Simulation summary

Calculations on the (100) surface of Ga3Al2P5 (space group Imm2) (7.7 Å film) with HSE06 yield an EA of 4.0 eV.
With HISS, we obtain for the (100) surface of Au3O2Rb5 (space group No. 55) (14.6 Å film) an EA of 1.7 eV.
Calculations on the (100) surface of CsKPdH4 (space group I-4m2) (12.1 Å film) with HISS+SOC yield an EA of 1.4 eV.
With PBEsol, we obtain for the (100) surface of F4NbOTl (space group No. 5) (13.9 Å film) an EA of 4.2 eV.
With PBEsol, we obtain for a film, in (001) orientation, of LiO2Yb (about 7 Å thick) (remark: 4f levels left out) an EA of 1.4 eV.
With HISS, we obtain for a film, in (001) orientation, of AsCaLi (about 8 Å thick, with Ba for the outermost Ca) an EA of 1.1 eV.
With PBEsol, we obtain for a (10-10) film of LiLaAg2P2 (about 15 Å thick (on the ordered crystal's own axes), with Cu for the outermost Ag) an EA of 3.2 eV.
With PBEsol, we obtain for the (11-20) surface of InNaSe2 (space group No. 166) (9.9 Å film) an EA of 4.0 eV.
Calculations on the (001) surface of Al2O3 (space group P21/c) (5.0 Å film) with r2SCAN+D3(BJ)-ATM yield an EA of 2.7 eV. Experimentally, Al2O3 (phase not stated) has an electron affinity of 1.35 eV.
Calculations on a film, in (010) orientation, of CKNS (about 13 Å thick) with optB88-vdW yield an EA of 2.0 eV.
Calculations on the (110) surface of fergusonite LuNbO4 (space group C2/c) (9.3 Å film) with r2SCAN+D3(BJ) yield an EA of 1.8 eV.
With BLYP, we obtain for the (100) surface of Mg2S4SeZn3 (space group No. 44) (7.8 Å film) an EA of 3.0 eV.